Calculated properties

| Crystal | System | Method | Remark | Result |
|---|---|---|---|---|
| amorphous Zn2SiO4 | reaction Si-O + HCl → Si-Cl + H-O of one molecule with one Si-O bond, lowest found in a search over such bonds | rev-vdW-DF2 on r2SCAN+rVV10 geometries | the same calculation in r2SCAN+rVV10 missed its lab check on reaction energies; a learned potential made the glass; the search is unsure in glasses with a metal | energy change on reaction, starting from the free gas and the gas-free glass (negative when favoured) -0.28 eV |
| alpha-AlF₃ (011̄2) slab with one surplus AlF₃ formula unit on the surface | ligand transfer F* + Hhfac → hfac* + HF, which hands hfac to the added Al atom (originally bonded to 5 F), 1.92 nm² supercell | r2SCAN+rVV10 | not checked against measurements; the product has a lower form | net reaction energy including product desorption, relative to the separated reactants 0.55 eV; product desorption energy 0.37 eV |
| Ta₃N₅ in the amorphous state | reaction Ta-N + CH3OH → Ta-OCH3 + H-N of one molecule with one Ta-N bond, one Ta–N bond (2.11 Å, chosen for a low saddle-point energy), Ta under attack 6-fold coordinated by N, leaving N 4-fold by Ta at 95°, 119° and 148° to the bond | r2SCAN on r2SCAN+rVV10 geometries | the same calculation in r2SCAN+rVV10 missed its lab check on reaction energies; a learned potential made the glass; other bonds change too; the search is unsure in glasses with a metal; the attacked bond doesn't fully break | energy change on reaction, starting from the free gas and the gas-free glass (negative when favoured) 0.92 eV |
| the reaction CH3O* → HCHO* + H* on Hf/N-terminated HfN(100) | - | optB88-vdW//rev-vdW-DF2 | not checked against measurements | reaction energy for separately adsorbed reactants and products 0.20 eV |
| hydroxylated α-cristobalite SiO₂(101) (single silanols, 4.9 OH/nm²) | reaction O-InMe2* + glycol → O-InMe(OCH2CH2OH)* + CH4 (co-reactant's ligand exchange; following O-H* + InMe3 → O-InMe2* + CH4; the grafted In is bonded to one O and one OH of the surface), cell area 1.63 nm² | HSE06-D3(BJ)//r2SCAN+rVV10 with a ωB97M-V cluster correction | not checked against measurements | energy of the separated products relative to the separated reactants -0.88 eV; ΔE_rxn from separated reactants to products still adsorbed on the surface -1.08 eV; desorption energy of the gas-phase product 0.20 eV |
| reaction Ti(N(CH3)2)2* → Ti(CH3NCH2)(N(CH3)2)* + H* on Si/Ti-terminated Ti5Si3(0001) | - | rev-vdW-DF2 | this method puts whole depositions too far uphill; the program warned about an electronic state | reaction energy for separately adsorbed reactants and products -1.70 eV |
| elementary step CH₃C(CH₂)(CH₃)NH₂* + O* → CH₃C(CH)(CH₃)NH₂* + OH* on W(110) | - | RPBE//rev-vdW-DF2 | not checked against measurements | reaction energy for separately adsorbed reactants and products 0.68 eV |
| the reaction CH3NC(CH3)NCH* → CH3NC(CH3)N* + CH* on Al-terminated NiAl(100) | - | optB88-vdW//rev-vdW-DF2 | not checked against measurements | reaction energy for separately adsorbed reactants and products -1.40 eV |
| the reaction Al(CH3)3* → Al(CH3)2* + CH3* on Al/Ir-terminated IrAl(110) precovered with 9.8 F per nm² | 1.02 nm² cell | r2SCAN+rVV10//rev-vdW-DF2 | this method puts whole depositions too far uphill; the surface itself rearranges; the layer rearranges into a higher form than its reference, and a lower one may exist; an adsorbed state may be short-lived; it may split as it lands; the layer has a lower arrangement that the search missed; the search may have missed a lower arrangement of the layer; may include a further rebuilding of the surface | reaction energy for separately adsorbed reactants and products -0.34 eV |
| Ir(C₂H₄)₂* → Ir(C₂H₄)* + C₂H₄* on Ir(100) | - | RPBE//rev-vdW-DF2 | this method puts whole depositions too far uphill; a bond is so stretched that an adsorbate may be little more than its pieces | reaction energy for separately adsorbed reactants and products -0.37 eV |
| reaction Ru(acac)(CO)2* → Ru(acac)(CO)* + CO* on Al/Ru-terminated RuAl(110) | acac: acetylacetonate | optB88-vdW//rev-vdW-DF2 | this method puts whole depositions too far uphill | reaction energy for separately adsorbed reactants and products -0.29 eV |
| CCCHCCF* → CCCHCC* + F*, Al/Cu-terminated θ-CuAl₂(101) | - | rev-vdW-DF2 | not checked against measurements | reaction energy for separately adsorbed reactants and products -1.75 eV |